- InGaZnO4 [P2/m], Ga on Zn's site next to interstitial O, Ga and Zn ordered in rows, charge 0, spin 1/2, about C1 symmetry: HSE06 hybrid DFT (remark: this charge is never the stable one) total gallium spin population -0.01 electrons, total indium spin population 0.00 electrons, total oxygen spin population 1.00 electrons, total zinc spin population 0.01 electrons
- α-cristobalite SiO$_2$ (101) with silanol number α$_{OH}$ = 4.9 nm⁻² (single silanols), C atom (in C4H13N2OZr; bonded to 3 H and N; C-N 1.47 Å; one of 3 alike) of the adsorbed product of the step O-Zr(NMe2)3* + H2O → O-Zr(NMe2)2(OH)* + HNMe2 (earlier: Zr(NMe2)4 binds at O-H and loses NMe2 as HNMe2), surface coverage 0.61 nm⁻²: PBEsol ΔSCF on r²SCAN+rVV10 geometries (remark: its lab check passed, but had no case like this; the product may have lower forms) C 1s core ionization energy (relative to the vacuum level of the surface with no adsorbate, calibrated using one experimental peak) 291.01 eV